{"formula": "W₂Cr₂CN₃", "sg": "P6̄m2", "case": "molybdenum substitutional on tungsten, 25% Mo", "xc": "r²SCAN+rVV10", "near-Fermi-level density of states (DOS, window half-width ≈ 0.4 eV) [states/eV per atom]": 0.551}
{"formula": "HfTi2Cu3Ga3", "sg": "Amm2", "xc": "r²SCAN+SOC", "near-Fermi-level density of states (DOS, window half-width ≈ 0.4 eV) [states/eV per atom]": 0.470, "alloy formation enthalpy from the P6̄2m parent compounds HfCuGa and TiCuGa [meV per atom]": 3.999}
{"formula": "L12 Fe₃Ga", "case": "indium substitutional on gallium, 1 in 8", "xc": "r²SCAN+rVV10", "near-Fermi-level density of states (DOS, window half-width ≈ 0.4 eV) [states/eV per atom]": 0.458, "DOS spin polarization near EF [%]": -44.11, "net spin magnetic moment per cell [μB]": 58.47, "maximum spin magnetic moment on a single atom [μB]": 2.619}
{"formula": "Ba₂Pt₆BSb", "sg": "R3̄m", "xc": "HSE06 hybrid DFT", "near-Fermi-level density of states (DOS, window half-width ≈ 0.4 eV) [states/eV per atom]": 0.367}
{"formula": "Ir-Rh-Al-Ga compound Ir₃Rh₁₅Al₁₆Ga₂", "sg": "P1", "case": "middle pair", "xc": "HSE06 hybrid DFT", "near-Fermi-level density of states (DOS, window half-width ≈ 0.4 eV) [states/eV per atom]": 0.231}
{"formula": "AuNbS3", "sg": "Cmcm", "case": "neutral Au vacancy, 30-atom cell", "xc": "DFT (PBEsol)", "near-Fermi-level density of states (DOS, window half-width ≈ 0.4 eV) [states/eV per atom]": 0.265}
{"formula": "Ta-W-Mo compound TaW₂Mo₂", "sg": "R3̄m", "xc": "HSE06 hybrid DFT", "near-Fermi-level density of states (DOS, window half-width ≈ 0.4 eV) [states/eV per atom]": 0.346}
{"formula": "RhSn", "sg": "P-3m1", "case": "Cu substituting for Rh, 1 in 18", "xc": "DFT (PBEsol)", "near-Fermi-level density of states (DOS, window half-width ≈ 0.4 eV) [states/eV per atom]": 0.412}
{"formula": "Sc-Zn-Ga compound ScZn₄Ga₂", "sg": "P2/m", "xc": "SOGGA", "near-Fermi-level density of states (DOS, window half-width ≈ 0.4 eV) [states/eV per atom]": 0.312}
{"formula": "Pd-Al compound PdAl₂", "sg": "Fm3̄m", "case": "cobalt substitutional on aluminum, 1 in 16", "xc": "DFT-LDA", "near-Fermi-level density of states (DOS, window half-width ≈ 0.4 eV) [states/eV per atom]": 0.424, "net spin magnetic moment per cell [μB]": 0.000, "maximum spin magnetic moment on a single atom [μB]": 0.000, "DOS spin polarization near EF [%]": -5.26}
{"formula": "Zr₂PS₂", "sg": "R3̄m", "case": "selenium substitutional on sulfur, 1 in 14", "xc": "HSE06+D3(BJ)", "near-Fermi-level density of states (DOS, window half-width ≈ 0.4 eV) [states/eV per atom]": 0.276}
{"formula": "manganese nickel antimonide MnNi₅Sb", "sg": "P4/mmm", "case": "neutral antimony-site vacancy, 28-atom cell", "xc": "DFT (PBEsol)", "near-Fermi-level density of states (DOS, window half-width ≈ 0.4 eV) [states/eV per atom]": 1.196, "DOS spin polarization near EF [%]": 20.69, "net spin magnetic moment per cell [μB]": 15.91, "maximum spin magnetic moment on a single atom [μB]": 2.992}
{"formula": "Co-Al compound CoAl₃", "sg": "P4₂/mnm", "case": "neutral aluminum-site vacancy (2-fold site), 32-atom cell", "xc": "DFT (PBEsol)", "near-Fermi-level density of states (DOS, window half-width ≈ 0.4 eV) [states/eV per atom]": 0.344}
{"formula": "La-Rh-Al-Sn compound La₃RhAl₃Sn₂", "sg": "P31m", "case": "antimony substitutional on tin, 1 in 6", "xc": "DFT (PBEsol)", "near-Fermi-level density of states (DOS, window half-width ≈ 0.4 eV) [states/eV per atom]": 0.487}
{"formula": "MgHf3Pd12", "sg": "P4/mmm", "case": "Au substituting for Pd (site 1 of 5), 1 in 24", "xc": "DFT (PBEsol)", "remark": "doubtful", "near-Fermi-level density of states (DOS, window half-width ≈ 0.4 eV) [states/eV per atom]": 0.317}
{"formula": "scandium palladium arsenide ScPd₅As", "sg": "P4/mmm", "xc": "r2SCAN meta-GGA", "near-Fermi-level density of states (DOS, window half-width ≈ 0.4 eV) [states/eV per atom]": 0.241}